Computed values

[GAM] Cs2H6MnNa (P-3m1): largest local magnetic moment (spin contribution) = 3.808 μ_B
[r2SCAN] Gd2Si2O7 (P21/c), (010) surface, 5.5 Å film: largest local magnetic moment (spin contribution) = 6.894 μ_B